formula & symmetry & system & theory & remark & result \\
\hline
4H-silicon carbide & - & - & DFT (r2SCAN) & - & closest Si–C contact distance 1.88 Å \\
Sc$_{0.25}$Al$_{0.75}$N & No. 186 & randomly mixed alloy & DFT (r2SCAN) & - & mixing enthalpy 96.3 meV atom⁻¹; ΔH$_{mix}$/[x(1 − x)] 1.027 eV per shared site; density 3.35 g/cm³; relative excess volume V^E/V$_{Vegard}$ 0.9 % \\
AlGaCu$_{2}$Se$_{2}$S$_{2}$ & No. 5 & V$_{\mathrm{Ga}}$ center & r²SCAN with HSE06 band edges & further charges may be stable & charge-state transition level (-2/-3) referenced to the VBM 1.02 eV; charge-state transition level (-2/-3) under the CBM 1.16 eV \\
Dy2O2(CN2) & P-3m1 & (10-10) surface, ending in half a plane of CN2 over DyO, from the bulk band edges & hybrid DFT (HSE06) & 4f levels left out & electron affinity 1.37 eV \\
In$_{2}$Ag$_{2}$SiS$_{6}$ & No. 9 & (010) face, outermost layer S (out of SiS$_{4}$), subsurface SiS$_{3}$ (out of SiS$_{4}$) and Ag & DFT (r2SCAN) & - & occupied surface-state energy referenced to the valence band top 0.12 eV; mean in-plane tensile surface stress 0.0 N/m \\
α-vanadium pentoxide & No. 59 & Cl$_{\mathrm{O}}$ center, Wyckoff 4e, x = 0.25, y = 0.1, z = 0.49 & hybrid DFT (HSE06) & further charges may be stable & zero-phonon line for hole capture in charge state 0 2.15 eV; relaxation energy for hole capture in charge state 0 0.74 eV; avg. phonon energy (h⁺ capture at q = 0) 93 meV; lower-bound Huang-Rhys factor for capture of a hole by the defect with charge 0 8.0; crossing-point barrier for nonradiative multiphonon hole capture by the center in charge state 0 0.66 eV; emission peak energy for radiative hole capture in charge state 0 1.40 eV \\
Rb2AgNbS4 & Fddd & Ag vacancy & r²SCAN+rVV10 with HSE06 band edges & - & charge-state transition level (0/-1) referenced to the VBM 0.76 eV; charge-state transition level (0/-1) under the CBM 2.37 eV \\
KNaS & Pnma & self-trapped hole & DFT (r2SCAN) & - & energy gain upon self-trapping 0.27 eV; E$_{t}$ − E$_{v}$ 0.77 eV; lattice distortion energy 0.50 eV; hopping barrier 0.05 eV \\
LaCrO3 & Pnma & (121) surface, ending in 4 O over O & r²SCAN+U & - & out-of-plane displacement of outer oxygen atoms (positive away from the slab centre) -0.23 Å \\
indium gallium zinc oxide & No. 160 & Nb$_{\mathrm{Zn}}$ center & r²SCAN with HSE06 band edges & further charges may be stable & spectral width of the emission at T = 300 K (h⁺ capture, initial q = +2) 0.66 eV \\
strontium indium phosphide (Sr$_{3}$In$_{2}$P$_{4}$) & No. 58 & In_Sr + Sr_In antisite pair, charge: 0 & r²SCAN+rVV10 & - & formation energy of a pair of neighbouring anti-site defects 2.38 eV \\
calcium tin fluoride (CaSn$_{2}$F$_{6}$) & No. 2 & self-trapped hole (STH) & r²SCAN+rVV10 & - & energy gain upon self-trapping 0.91 eV; E$_{t}$ − E$_{v}$ 2.36 eV; lattice distortion energy 1.45 eV; hopping barrier 0.49 eV \\